{"compound": "Ba2NiRuO6", "space_group": "P63/mmc", "method": "r²SCAN+U", "orbital-resolved DOS at EF for Ba 5d (eV⁻¹ per Ba atom)": 0.032, "orbital-resolved DOS at EF for Ni 3d (eV⁻¹ per Ni atom)": 0.073, "orbital-resolved DOS at EF for Ru 4d (eV⁻¹ per Ru atom)": 0.99, "orbital-resolved DOS at EF for O 2p (eV⁻¹ per O atom)": 0.30}
{"compound": "Na₂Po₅", "space_group": "C2/m", "method": "r²SCAN+rVV10", "orbital-resolved DOS at EF for Po 6p (eV⁻¹ per Po atom)": 0.56}
{"compound": "Pt₃La₂GeSi₄", "space_group": "P4̄m2", "method": "r²SCAN", "orbital-resolved DOS at EF for La 5d (eV⁻¹ per La atom)": 0.39, "orbital-resolved DOS at EF for La 4f (eV⁻¹ per La atom)": 0.089, "orbital-resolved DOS at EF for Pt 5d (eV⁻¹ per Pt atom)": 0.15, "orbital-resolved DOS at EF for Ge 4s (eV⁻¹ per Ge atom)": 0.044, "orbital-resolved DOS at EF for Ge 4p (eV⁻¹ per Ge atom)": 0.11, "orbital-resolved DOS at EF for Si 3p (eV⁻¹ per Si atom)": 0.25}
{"compound": "AlNiLa₃", "space_group": "P4₂/mnm", "method": "r²SCAN", "orbital-resolved DOS at EF for La 5d (eV⁻¹ per La atom)": 0.83, "orbital-resolved DOS at EF for La 4f (eV⁻¹ per La atom)": 0.11, "orbital-resolved DOS at EF for Ni 3d (eV⁻¹ per Ni atom)": 0.31, "orbital-resolved DOS at EF for Al 3p (eV⁻¹ per Al atom)": 0.41}
{"compound": "Mn₄GeSe₈", "space_group": "F4̄3m", "method": "r²SCAN", "orbital-resolved DOS at EF for Mn 3d (eV⁻¹ per Mn atom)": 0.29, "orbital-resolved DOS at EF for Ge 4s (eV⁻¹ per Ge atom)": 0.17, "orbital-resolved DOS at EF for Ge 4p (eV⁻¹ per Ge atom)": 0.12, "orbital-resolved DOS at EF for Se 4p (eV⁻¹ per Se atom)": 0.36}
{"compound": "Ru₆Zr₅Hf", "space_group": "Immm", "method": "r²SCAN", "orbital-resolved DOS at EF for Hf 5d (eV⁻¹ per Hf atom)": 0.17, "orbital-resolved DOS at EF for Zr 4d (eV⁻¹ per Zr atom)": 0.21, "orbital-resolved DOS at EF for Ru 4d (eV⁻¹ per Ru atom)": 0.16}
{"compound": "Mo₆BaTe₈", "space_group": "R3̄", "method": "r²SCAN+rVV10", "orbital-resolved DOS at EF for Ba 5d (eV⁻¹ per Ba atom)": 0.10, "orbital-resolved DOS at EF for Mo 4d (eV⁻¹ per Mo atom)": 0.55, "orbital-resolved DOS at EF for Te 5s (eV⁻¹ per Te atom)": 0.009, "orbital-resolved DOS at EF for Te 5p (eV⁻¹ per Te atom)": 0.32}
{"compound": "AuPtBa₃", "space_group": "C2/m", "method": "r²SCAN", "orbital-resolved DOS at EF for Ba 5d (eV⁻¹ per Ba atom)": 0.69, "orbital-resolved DOS at EF for Pt 5d (eV⁻¹ per Pt atom)": 0.094, "orbital-resolved DOS at EF for Au 5d (eV⁻¹ per Au atom)": 0.026}
{"compound": "AlCo₄Zr", "space_group": "F4̄3m", "method": "r²SCAN", "orbital-resolved DOS at EF for Zr 4d (eV⁻¹ per Zr atom)": 0.56, "orbital-resolved DOS at EF for Co 3d (eV⁻¹ per Co atom)": 1.39, "orbital-resolved DOS at EF for Al 3p (eV⁻¹ per Al atom)": 0.45}
{"compound": "AlAu₃Pd₁₂", "space_group": "P4/mmm", "method": "r²SCAN", "orbital-resolved DOS at EF for Pd 4d (eV⁻¹ per Pd atom)": 1.17, "orbital-resolved DOS at EF for Au 5d (eV⁻¹ per Au atom)": 0.17, "orbital-resolved DOS at EF for Al 3p (eV⁻¹ per Al atom)": 0.19}
{"compound": "Na3Ce2VSe6", "space_group": "C2/m", "method": "r²SCAN+rVV10", "orbital-resolved DOS at EF for Ce 5d (eV⁻¹ per Ce atom)": 0.032, "orbital-resolved DOS at EF for Ce 4f (eV⁻¹ per Ce atom)": 4.93, "orbital-resolved DOS at EF for V 3d (eV⁻¹ per V atom)": 2.54, "orbital-resolved DOS at EF for Se 4p (eV⁻¹ per Se atom)": 0.060}
{"compound": "ZnCa₃Ba", "space_group": "P2₁/m", "method": "r²SCAN", "orbital-resolved DOS at EF for Ba 5d (eV⁻¹ per Ba atom)": 1.18, "orbital-resolved DOS at EF for Ca 3d (eV⁻¹ per Ca atom)": 0.64, "orbital-resolved DOS at EF for Zn 3d (eV⁻¹ per Zn atom)": 0.006}